DFT results

reaction of adsorbed NH₃ with adsorbed O to give adsorbed NH₂ and adsorbed OH on Rh(111) pre-covered with 11.9 O atoms per nm², surface cell area 1.01 nm² by RPBE//rev-vdW-DF2 → ETS − EIS, with the reactants adsorbed separately as the initial state 1.89 eV, activation barrier for the back reaction starting from separately adsorbed products 0.96 eV, transition-state energy relative to that on the clean surface, both referenced to the gas phase 1.91 eV